Calculated properties

compound; symmetry; case; method; remark; result
zinc blende GaAs; -; gallium-site silver (Ag_Ga), charge -1, spin 1/2, about C1 symmetry, nucleus: Ag with 4 As at 2.51 to 2.55 Å, part of the defect, 2.55 Å from the atom with the most spin; DD-PBE0 on HSE06 geometries; sensitive to the k-mesh; net spin on the atom (in its Voronoi cell) 0.124 electrons
zinc-blende GaP; F-43m; As on Ga's site, charge -1, spin 1/2, about C3v symmetry, nucleus: P with 4 Ga at 2.35 to 2.36 Å, 5.39 Å from the atom with the most spin, mean of 3 alike; r2SCAN on HSE06 geometries; -; net spin on the atom (in its Voronoi cell) 0.012 electrons
monoclinic HfO2; -; niobium–oxygen defect pair (Nb_Hf–O_i), charge -2, spin 1/2, about C1 symmetry, nucleus: Hf with 7 O at 2.04 to 2.24 Å, 4.14 Å from the atom with the most spin; r2SCAN on HSE06 geometries; -; net spin on the atom (in its Voronoi cell) 0.003 electrons
wurtzite GaN; -; arsenic–iron defect pair (As_N–Fe_Ga), charge +2, spin 5/2, about Cs symmetry, nucleus: Fe with 3 N at 1.91 Å and 1 As at 2.32 Å, part of the defect and with the most spin; r2SCAN on HSE06 geometries; "a state with opposed spins is lower; not HSE06's ground state; not a gapped ground state in this method"; net spin on the atom (in its Voronoi cell) 3.429 electrons
zinc-blende InP; F-43m; In on P's site, charge -1, spin 1/2, about Cs symmetry, nucleus: P with 4 In at 2.54 to 2.61 Å, 4.14 Å from the atom with the most spin, mean of 2 alike; PBEsol on HSE06 geometries; -; net spin on the atom (in its Voronoi cell) 0.047 electrons
diamond-cubic Ge; Fd-3m; In on Ge's site next to a vacancy of Ge, at the measured lattice, charge -2, spin 1/2, about C2h symmetry, nucleus: Ge with 4 Ge at 2.44 to 2.46 Å, 2.46 Å from the atom with the most spin, mean of 4 alike; r2SCAN on HSE06 geometries; "probably depends on the cell's size; sensitive to the k-mesh"; net spin on the atom (in its Voronoi cell) 0.021 electrons
beta-Si3N4; -; iridium interstitial (Ir_i), charge -2, spin 1/2, about C3h symmetry, nucleus: Ir with 3 Si at 2.45 Å and 3 N at 2.57 Å, part of the defect and with the most spin; HSE06; this charge is never the stable one; "net spin on the atom (in its Voronoi cell) 0.363 electrons; net s spin on the atom (in its PAW sphere) 1.186 electrons; net p spin on the atom (in its PAW sphere) -0.001 electrons; net d spin on the atom (in its PAW sphere) -0.039 electrons; net f spin on the atom (in its PAW sphere) 0.001 electrons"
ordered Hf0.5Zr0.5O2; No. 7; titanium–hydrogen defect pair (Ti_Hf–H_i), polar orthorhombic phase, Hf and Zr in alternate (001) planes, charge -2, spin 1/2, about C1 symmetry, nucleus: Hf with 1 H at 1.98 Å and 7 O at 2.06 to 2.49 Å, 3.61 Å from the atom with the most spin; DD-PBE0 on HSE06 geometries; -; net spin on the atom (in its Voronoi cell) 0.001 electrons
4H-SiC; -; molybdenum interstitial (Mo_i), 4H polytype, charge +3, spin 3/2, about C3v symmetry, nucleus: Si with 4 C at 1.76 to 2.06 Å and 1 Mo at 2.27 Å, 2.27 Å from the atom with the most spin, mean of 3 alike; PBEsol on HSE06 geometries; the ground state is unsure; net spin on the atom (in its Voronoi cell) 0.064 electrons
baddeleyite (ZrO2); -; niobium–vacancy defect pair (Nb_Zr–V_O), charge -2, spin 1/2, on the O site with 4 Zr at a mean 2.21 Å, about C1 symmetry, nucleus: Nb with 6 O at 2.07 to 2.36 Å, part of the defect and with the most spin; PBEsol on HSE06 geometries; -; net spin on the atom (in its Voronoi cell) 0.629 electrons
cubic Y2O3; Ia-3; Si on Y's site, charge +2, spin 1/2, on the Y site with 6 O at a mean 2.28 Å, about C1 symmetry, nucleus: Y with 6 O at 2.21 to 2.48 Å, 2.23 Å from the atom with the most spin; r2SCAN on HSE06 geometries; -; net spin on the atom (in its Voronoi cell) -0.014 electrons
zinc-blende SiGe; F-43m; Ag on Si's site, an ordered alloy, charge +1, spin 1, about Cs symmetry, nucleus: Si with 4 Ge at 2.40 Å, 10.05 Å from the atom with the most spin, mean of 2 alike; HSE06; -; "net spin on the atom (in its Voronoi cell) 0.016 electrons; net s spin on the atom (in its PAW sphere) 0.001 electrons; net p spin on the atom (in its PAW sphere) 0.007 electrons; net d spin on the atom (in its PAW sphere) 0.001 electrons"
tetragonal ZrSiO4; No. 141; phosphorus–vacancy defect pair (P_Si–V_Zr), charge 0, spin 1/2, about C1 symmetry, nucleus: Si with 4 O at 1.60 to 1.70 Å, 1.7 Å from the atom with the most spin; DD-PBE0 on HSE06 geometries; this charge is never the stable one; net spin on the atom (in its Voronoi cell) -0.004 electrons
α-Al2O3; No. 167; lanthanum–magnesium defect pair (La_Al–Mg_Al), charge 0, spin 1/2, about C1 symmetry, nucleus: La with 10 O at 2.14 to 3.01 Å, part of the defect, 4.1 Å from the atom with the most spin; HSE06; -; "net spin on the atom (in its Voronoi cell) 0.033 electrons; net s spin on the atom (in its PAW sphere) 0.003 electrons; net p spin on the atom (in its PAW sphere) 0.022 electrons; net d spin on the atom (in its PAW sphere) 0.010 electrons; net f spin on the atom (in its PAW sphere) 0.003 electrons"
diamond cubic Si; No. 227; gold–tin defect pair (Au_Si–Sn_Si), charge +1, spin 1, about C3v symmetry, nucleus: Si with 4 Si at 2.35 to 2.36 Å, 7.72 Å from the atom with the most spin, mean of 6 alike; HSE06; the ground state is unsure; "net spin on the atom (in its Voronoi cell) 0.014 electrons; net s spin on the atom (in its PAW sphere) 0.001 electrons; net p spin on the atom (in its PAW sphere) 0.006 electrons; net d spin on the atom (in its PAW sphere) 0.001 electrons"
B4 ZnO; -; silver–silicon defect pair (Ag_Zn–Si_Zn), charge +2, spin 1/2, about C1 symmetry, nucleus: Ag with 3 O at 2.06 to 2.13 Å, part of the defect and with the most spin; DD-PBE0 on HSE06 geometries; -; net spin on the atom (in its Voronoi cell) 0.413 electrons
α-quartz SiO2; No. 154; silicon-site bismuth (Bi_Si), charge 0, spin 1/2, about C1 symmetry, nucleus: Bi with 4 O at 2.02 to 2.11 Å, part of the defect, 2.11 Å from the atom with the most spin; DD-PBE0 on HSE06 geometries; -; net spin on the atom (in its Voronoi cell) 0.230 electrons
zircon-type HfSiO4; -; hafnium-site yttrium (Y_Hf), charge 0, spin 1/2, about C1 symmetry, nucleus: Si with 4 O at 1.60 to 1.66 Å, 1.66 Å from the atom with the most spin; r2SCAN on HSE06 geometries; the defect's images may have set the spin's place; net spin on the atom (in its Voronoi cell) -0.009 electrons
hexagonal La2O3; -; lanthanum-site bismuth (Bi_La), charge +1, spin 1/2, about C3v symmetry, nucleus: La with 7 O at 2.35 to 2.74 Å, 3.58 Å from the atom with the most spin, mean of 3 alike; HSE06; this charge is never the stable one; "net spin on the atom (in its Voronoi cell) -0.003 electrons; net d spin on the atom (in its PAW sphere) -0.001 electrons"
rutile GeO2; No. 136; germanium-site silver (Ag_Ge), charge -1, spin 1, about D2h symmetry, nucleus: Ag with 6 O at 2.04 to 2.06 Å, part of the defect and with the most spin; r2SCAN on HSE06 geometries; -; net spin on the atom (in its Voronoi cell) 0.896 electrons
wurtzite AlN; No. 186; zinc–zirconium defect pair (Zn_Al–Zr_Al), charge -1, spin 1/2, about Cs symmetry, nucleus: Zn with 4 N at 1.99 to 2.06 Å, part of the defect, 2.87 Å from the atom with the most spin; HSE06; -; "net spin on the atom (in its Voronoi cell) 0.019 electrons; net p spin on the atom (in its PAW sphere) 0.001 electrons; net d spin on the atom (in its PAW sphere) 0.004 electrons"
tetragonal TiSrO3; No. 140; titanium-site gold (Au_Ti), charge -2, spin 1/2, about C1 symmetry, nucleus: Ti with 6 O at 1.84 to 2.09 Å, 3.92 Å from the atom with the most spin; DD-PBE0 on HSE06 geometries; "this charge is never the stable one; some of the distortion may be the host's own"; net spin on the atom (in its Voronoi cell) 0.022 electrons
cubic C; No. 227; substitutional gallium (Ga_C), charge +1, spin 1, about C3v symmetry, nucleus: C with 4 C at 1.49 to 1.56 Å, 1.49 Å from the atom with the most spin, mean of 3 alike; r2SCAN on HSE06 geometries; probably depends on the cell's size; net spin on the atom (in its Voronoi cell) 0.009 electrons
rutile SnO2; P42/mnm; In on Sn's site next to In on Sn's site, charge 0, spin 1, about Cs symmetry, nucleus: Sn with 6 O at 2.05 to 2.08 Å, 7.4 Å from the atom with the most spin, mean of 2 alike; DD-PBE0 on HSE06 geometries; -; net spin on the atom (in its Voronoi cell) 0.000 electrons
rock salt MgO; -; magnesium-site chromium (Cr_Mg), charge +2, spin 1, about C2h symmetry, nucleus: Cr with 6 O at 1.92 to 1.99 Å, part of the defect and with the most spin; r2SCAN on HSE06 geometries; -; net spin on the atom (in its Voronoi cell) 1.959 electrons